At the DFT (LDA) level, AlCu2InO4 (P2/m) shows a formation energy of -1.75 eV per atom.
According to DFT (PBE), S5V2 (Cmmm) (relaxed from Cmmm) has a formation energy of -0.41 eV per atom.
According to PET-OMat-S (machine-learned potential), TaW2MoC4 (Amm2) has a formation energy of -0.23 eV per atom.
At the DFT (r2SCAN) level, CuH4BiO4 (P2/m) (remark: doubtful: it includes the strain energy of another functional's geometry) shows a formation energy of -0.86 eV per atom.
At the DFT (r2SCAN) level, Si2TaW (P-6m2) shows a formation energy of -0.14 eV per atom.
According to DFT (PBE), Cr2Nd3Si7 (R-3m) has a formation energy of -0.30 eV per atom.
According to revPBE, Hf3N8Si3 (R3) (remark: doubtful: it includes the strain energy of another functional's geometry) has a formation energy of -1.13 eV per atom.
At the DFT (PBE) level, NiCoSi4 (R-3m) shows a formation energy of -0.44 eV per atom.
According to DFT (PBEsol), Ta2WSi6 (C222) has a formation energy of -0.51 eV per atom.
At the DFT (LDA) level, SbScSeTe2 (R3m) shows a formation energy of -0.80 eV per atom.
According to TPSS, TiIrSi2 (Pmc21) has a formation energy of -0.57 eV per atom.
According to DFT (PBE), As2BIn7P6 (Pm) has a formation energy of -0.15 eV per atom.
At the DFT (PBE) level, C9Si6Sn (P3m1) shows a formation energy of 0.46 eV per atom.
According to DFT (PBEsol), CeIr3 (R-3m) has a formation energy of -0.55 eV per atom.
At the rev-vdW-DF2 level, C4HfWZr2 (Cm) (remark: doubtful: it includes the strain energy of another functional's geometry) shows a formation energy of -0.77 eV per atom.
At the DFT (PBEsol) level, Ba2O6SnTi (Pmm2) shows a formation energy of -2.76 eV per atom.
According to DFT (LDA), O6Sn2TaTi (Pmm2) has a formation energy of -2.59 eV per atom.
At the PET-OMat-S (machine-learned potential) level, Mg2S3TeZn2 (P3m1) shows a formation energy of -0.91 eV per atom.
According to DFT (PBE), AsLiNiO4 (I-4) has a formation energy of -1.26 eV per atom.
According to PET-MAD-S 1.6 (machine-learned potential), Al2InSb3 (P3m1) has a formation energy of -0.24 eV per atom.
According to MACE-MPA-0 (machine-learned potential), InSe (I4/mcm) has a formation energy of -0.46 eV per atom. Measurements on InSe (phase not stated) find a formation enthalpy of -0.6115 eV/atom (298.15 K).
According to DFT (PBE), TiMo2NbO8 (Pmmm) has a formation energy of -2.31 eV per atom.
According to DFT (PBE), zinc-blende NSc has a formation energy of -1.63 eV per atom. Measurements on NSc (Fm-3m) find a formation enthalpy of -285 kJ/mol, or -1.48 eV/atom (298 K).
According to DFT (PBE), CaO6SrTiZr (P4/n) has a formation energy of -3.19 eV per atom.
According to r2SCAN+rVV10, NiPtRuSi6 (P3m1) has a formation energy of -0.37 eV per atom.
At the MACE-MPA-0 (machine-learned potential) level, Hf3O8Zr (P-1) (ordering with P-1 symmetry, 41% of pairs unlike) shows a formation energy of -3.68 eV per atom.
At the DFT (PBE) level, Fe3NiAs8 (P2/m) shows a formation energy of -0.26 eV per atom.
At the DFT (PBEsol) level, SiSn (C2/c) shows a formation energy of 0.15 eV per atom.
At the SevenNet-l3i5 (machine-learned potential) level, AgLiO6Ta2 (R3) shows a formation energy of -2.33 eV per atom.
At the DFT (PBE) level, Mg2Cd2Zn3Te7 (R3m) shows a formation energy of -0.56 eV per atom.
At the DFT (PBEsol) level, Ti2NbVO8 (Immm) shows a formation energy of -2.86 eV per atom.
At the PET-MAD-S 1.6 (machine-learned potential) level, Al2InN4Sc (P1) (ordering with P1 symmetry, 56% of pairs unlike) shows a formation energy of -1.28 eV per atom.